First-principles data

## wz-CoO(0001) with 5.7 bridging OH nm⁻², as a model of the native oxide on cobalt, tetrakis(dimethylamido)hafnium adsorbed on a full inhibitor layer of butylphosphonic acid (bound by BuPO3H2 → PC4H10O3* + H*; 2.8 per nm²), less one molecule per cell,, 1.40 nm² cell, gas at 10 Pa
transition-state theory on optB88-vdW//r²SCAN+rVV10 results
remark: not checked against measurements; this method nearly closes the oxide's gap; with estimated vibrations
log10 of the equilibrium site occupancy (fraction of sites) by the intact molecule at 250 °C, neglecting reactions: -3.9

## pristine Mo(110), reaction HfCp2Me2 → HfC6H8* + C5H5* + CH3* (in which further bonds part too; HfCp2Me2 = bis(cyclopentadienyl)dimethylhafnium), 1.12 nm² cell, gas at 10 Pa
transition-state theory on optB88-vdW//r²SCAN+rVV10 results
remark: r2SCAN+rVV10 missed its lab check on sticking probabilities; a higher saddle may lie on the way; other bonds change too; the adsorbed molecule has a nearly broken bond; the saddle covers only part of the step; with estimated vibrations
Arrhenius E_a of the reaction from the adsorbed state at 250 °C: 0.09 eV
log k (base 10, k in s⁻¹) for the surface reaction from the adsorbed state at 250 °C: 11.9

## amorphous SiO2 with 4.1 OH per nm², reaction O-[C3H9Si]* + NiCp2 → O-Ni(C5H5)* + [C3H9Si]C5H5 (NiCp2 = bis(cyclopentadienyl)nickel) at a full inhibitor layer of (dimethylamino)trimethylsilane (bound by SiMe3(NMe2) + H* → SiC3H9* + C2H7N; 2.8 per nm²), 1.45 nm² cell
HSE06-D3(BJ)//r²SCAN+rVV10 results
remark: not checked against measurements; its electronic state is in doubt; one patch of a glass that a learned potential made; the slab has a lower form
energy of the adsorbed products relative to the separated reactants: 2.13 eV

## pristine Cu(111), reaction Ru(PhEt)(Et-chd) → Ru(PhEt)* + Et-chd* (Ru(PhEt)(Et-chd) = (1-ethyl-1,4-cyclohexadiene)(ethylbenzene)ruthenium) at a full inhibitor layer of aniline (bound by aniline → C6H6N* + ½ H2; 5.4 per nm²), 1.48 nm² cell
optB88-vdW//r²SCAN+rVV10 results
remark: not checked against measurements; a surface atom is drawn up, over an unknown barrier; from a constrained structure, not a true saddle
ΔE_TS (vs. separated reactants): 2.63 eV
activation barrier relative to the adsorbed state: 3.55 eV
ΔE_TS, inhibited minus uninhibited surface, each at its best site: 2.81 eV

## hydrogen-passivated Si0.5Ge0.5(100)-(2×1) surface with a single H on every dimer atom, RuO4 adsorbed, 1.22 nm² cell
rev-vdW-DF2//r²SCAN+rVV10 results
remark: not checked against measurements; a lower, reacted state exists; one random arrangement of the alloy
molecular adsorption energy (negative if bound): -0.41 eV

## Si(100)-(2×1), with one NH2 and one H on each dimer, and every NH2 on the same side of the row, reaction N-H* + Hf(NEtMe)4 → N-Hf(NEtMe)3* + HNEtMe (Hf(NEtMe)4 = tetrakis(ethylmethylamido)hafnium), 1.18 nm² cell, gas at 10 Pa
transition-state theory on r²SCAN+rVV10 results
remark: this method missed its lab check on sticking probabilities; crowded by its periodic images
lg(r_net / s⁻¹) per site, competing pathways excluded, T = 150 °C: 2.8
lg(r_net / s⁻¹) per site, competing pathways excluded, T = 250 °C: 1.3
lg(r_net / s⁻¹) per site, competing pathways excluded, T = 350 °C: 0.3
lg(r_net / s⁻¹) per site, competing pathways excluded, T = 450 °C: -0.4

## W(110) with a (2×1) overlayer of 0.5 ML O in threefold hollow sites, reaction MoO2Cl2 → MoO2Cl* + Cl*, 1.13 nm² cell
RPBE//r²SCAN+rVV10 results
remark: r2SCAN+rVV10 missed its lab check on barriers; a lower path may exist; a structure isn't fully relaxed; other bonds change too
ΔE_TS (vs. separated reactants): -0.12 eV

## bare C54-TiSi2(001), reaction MoCl5 → MoCl4* + Cl* at a full inhibitor layer of ethanol (bound by EtOH → C2H5O* + H*; 5.1 per nm²), less one molecule per cell,, 1.57 nm² cell
r²SCAN+rVV10 results
remark: the inhibitors move aside, over an unknown barrier; the slab has a lower form
Mo–Cl distance between the reacting atoms in the transition state: 3.05 angstrom
Mo–Si distance between the reacting atoms in the transition state: 2.65 angstrom
Cl–Ti distance between the reacting atoms in the transition state: 2.42 angstrom

## amorphous HfO2 with 6.7 OH per nm², reaction O-H* + Hf(NO3)4 → O-Hf(NO3)3* + HNO3 at a full inhibitor layer of butanethiol (bound by BuSH + OH* → C4H9S* + H2O; 3.3 per nm²), less one molecule per cell,, 1.19 nm² cell
r²SCAN+rVV10 results
remark: not checked against measurements; a higher saddle may lie on the way; an unconfirmed saddle; one patch of a glass that a learned potential made
ΔE_TS (vs. separated reactants): -1.30 eV
activation barrier relative to the adsorbed state: 0.44 eV
ΔE_TS, inhibited minus uninhibited surface, each at its best site: 0.27 eV

## TiN (100), bare, reaction Mo(CO)6 → Mo(CO)5* + CO* at a full inhibitor layer of bis(dimethylamino)dimethylsilane (bound by SiMe2(NMe2)2 → SiC4H12N* + C2H6N*; 1.1 per nm²), less one molecule per cell,, 1.78 nm² cell, gas at 10 Pa
transition-state theory on optB88-vdW//r²SCAN+rVV10 results
remark: not checked against measurements; from a constrained structure, not a true saddle; its electronic state is in doubt; with estimated vibrations
Arrhenius E_a of the reaction from the adsorbed state at 250 °C: 0.26 eV
log k (base 10, k in s⁻¹) for the surface reaction from the adsorbed state at 250 °C: 10.6
lg(k_rev/s⁻¹), T = 250 °C: 6.6
lg(r_f / s⁻¹) per site, reverse reaction excluded, T = 250 °C: 4.2

## clean tetragonal W2N(001) with a β-Mo2N-type structure, tetrakis(dimethylamido)hafnium adsorbed, 1.46 nm² cell
transition-state theory on optB88-vdW//r²SCAN+rVV10 results
remark: not checked against measurements; its electronic state is in doubt; the slab has a lower form
Arrhenius parameter E_a of molecular desorption at 250 °C: 4.05 eV
base-10 logarithm of the rate constant for desorption of the intact molecule in s⁻¹ at 150 °C: -23.7
base-10 logarithm of the rate constant for desorption of the intact molecule in s⁻¹ at 250 °C: -14.4
base-10 logarithm of the rate constant for desorption of the intact molecule in s⁻¹ at 350 °C: -8.2
base-10 logarithm of the rate constant for desorption of the intact molecule in s⁻¹ at 450 °C: -3.7

## pristine Co(0001), tetrakis(ethylmethylamido)hafnium adsorbed, 1.47 nm² cell
RPBE//r²SCAN+rVV10 results
remark: not checked against measurements
molecular adsorption energy (negative if bound): 1.31 eV

## bare cubic TaN(100), distorted, reaction RuCpEt(CO)2 → RuC9H10O2* (in which its C bonds to the surface's N; RuCpEt(CO)2 = dicarbonyl(cyclopentadienyl)(ethyl)ruthenium), 1.54 nm² cell, gas at 10 Pa
transition-state theory on rev-vdW-DF2//r²SCAN+rVV10 results
remark: this method missed its lab check on sticking probabilities; a structure isn't fully relaxed; its electronic state is in doubt; the ideal slab's distortion is peculiar to this cell; with estimated vibrations
log k (base 10, k in s⁻¹) for the surface reaction from the adsorbed state at 250 °C: 4.0

## amorphous WO3 with 4.1 OH/nm² (model of the native oxide on W), (2,4-dimethylpentadienyl)(ethylcyclopentadienyl)ruthenium adsorbed, 1.46 nm² cell
optB88-vdW//r²SCAN+rVV10 results
remark: not checked against measurements; one patch of a glass that a learned potential made
molecular adsorption energy (negative if bound): -1.21 eV

## fully H-covered 4H-SiC(0001) with one adatom on each top Si site, tetrakis(ethylmethylamido)hafnium adsorbed, 1.56 nm² cell, gas at 10 Pa
transition-state theory on optB88-vdW//r²SCAN+rVV10 results
remark: not checked against measurements; on the hexagonally stacked one of this polytype's two terraces
log10 of the equilibrium site occupancy (fraction of sites) by the intact molecule at 250 °C, neglecting reactions: -7.2

## amorphous Al2O3 with no terminating surface groups, tetrakis(tert-butoxo)hafnium adsorbed, 1.11 nm² cell, gas at 10 Pa
transition-state theory on r²SCAN+rVV10 results
remark: crowded by its periodic images; one patch of a glass that a learned potential made
log10 of the equilibrium site occupancy (fraction of sites) by the intact molecule at 250 °C, neglecting reactions: 0.0